Compound & Symmetry & Method & net magnetic moment μ [μB per atom] & experiment \\
\hline
CaMn$_2$F$_6$ & C2/c, no. 15 & r2SCAN meta-GGA & 0.00 & - \\
TlAlSi$_2$S$_6$ & I4/mcm, no. 140 & r2SCAN+rVV10 & 0.00 & - \\
TiF$_4$ (titanium tetrafluoride) & I4$_1$22, no. 98 & r2SCAN meta-GGA & 0.00 & - \\
Li$_5$Cu$_9$S$_9$ & P3m1, no. 156 & DFT (PBEsol) & 0.00 & - \\
KLuTa$_2$O$_7$ & I$\bar{4}$m2, no. 119 & HSE06 hybrid DFT & 0.00 & - \\
Ca$_2$PBr & R$\bar{3}$m, no. 166 & r2SCAN+rVV10 & 0.00 & - \\
L10 PtZn & - & r2SCAN meta-GGA & 0.00 & - \\
Na$_2$TiTeO$_6$ & R3, no. 146 & r2SCANh & 0.00 & - \\
Cd$_2$CrVO$_6$ & P2$_1$/c, no. 14 & r2SCAN+U & 0.00 & - \\
Li$_2$CaTa$_2$O$_7$ & Cmcm, no. 63 & r2SCAN meta-GGA & 0.00 & - \\
UFeSi2 & Pnma & r2SCAN meta-GGA & 0.00 & - \\
NaYCr$_2$N$_4$ & I$\bar{4}$, no. 82 & r2SCAN+rVV10 & 0.50 & - \\
NiRhF$_7$ & P$\bar{1}$, no. 2 & r2SCAN+U & 0.00 & - \\
Cu$_4$TiTe$_4$ & P$\bar{4}$3m, no. 215 & r2SCAN meta-GGA & 0.00 & - \\
GdOF (gadolinium oxyfluoride) & Pnma, no. 62 & HSE06 hybrid DFT & 0.00 & - \\
cubic lanthanum titanium trioxide & - & r2SCAN meta-GGA & 0.00 & LaTiO3 (phase not stated): saturation moment per atom = 0.0014 μB (4.2 K, weak ferromagnet) \\